First-principles data

compound, space group, case, theory, density of states within about 0.2 eV of the Fermi level [states/eV per atom]
orthorhombic Bi1 Sc5 (100), "Cmmm, no. 65", 4.5 Å thin film, HSE06, 1.252